crystal & system & theory & remark & result \\
\hline
Pca2_1 ZrO$_{2}$ (011) slab in vacuum (6 cation layers) & 3 adsorbed H$_{2}$O per face in a 38 Å² cell, negative face given 1 H⁺ taken from the positive face, polar direction c & one-shot HSE06 on r2SCAN+rVV10 orbitals and geometries & not checked against measurements; rough, as the bare film leaves this phase & change in total energy per cell when the adsorbate-free film takes up H$_{2}$O (negative if stabilizing) -5.474 eV \\
a free-standing (001) film of 6 cation layers cut from polar orthorhombic (Pca21) Hf0.5Zr0.5O2 & polar axis c, Hf and Zr in alternate planes, 1×2 cell, with 1 × (F⁻ added on the positive face and O replaced by F on the negative face) per 53 Å² cell & PBEsol on r2SCAN+rVV10 geometries & not checked against measurements; includes the effect of the field from its faces' net charge; rough, as the bare film leaves this phase & reaction energy ΔE$_{r}$ of the bare film with HF, releasing H$_{2}$O, per pair of charges placed on the faces (negative if exothermic) -1.050 eV \\
Pca2_1 HfO$_{2}$ (011) slab in vacuum (8 cation layers) & c is the polar axis, O adatoms bound as peroxide, 3 per 37 Å² on each surface & LDA on r2SCAN+rVV10 geometries & not checked against measurements; includes the effect of the field from its faces' net charge; rough, as the bare film leaves this phase & oxygen adsorption energy E$_{ads}$ per adatom in the peroxo configuration, with respect to the clean film and O$_{2}$ (exothermic if negative) 0.334 eV \\